Calculated properties

| Formula | Symmetry | System | Functional | Electronic DOS in a window of about ±0.4 eV centered on the Fermi energy [states/eV per atom] |
|---|---|---|---|---|
| TiAl2 | I41/amd | Ge substituting for Al (next to 6 Al and 6 Ti), 1 in 16 | r²SCAN+SOC | 0.438 |